Computed values

Formula & Symmetry & Theory & Result \\
\hline
Ti₂PtAu & #65 & DFT (PBEsol) & formation energy -0.66 eV/atom \\
ZnCuGaAl & #67 & r²SCAN+SOC & density of states within about 0.2 eV of the Fermi level 0.301 states/eV per atom \\